First-principles data

| formula | space group | system | method | result |
|---|---|---|---|---|
| PbHgSe2 | R-3m | - | DFT-PBEsol | calculated bandgap 0.00 eV |
| ZnNi3O4 | R-3m | (0001) plane strained biaxially by +1% | DFT-PBEsol | magnetic moment per atom 0.00 μ_B/atom |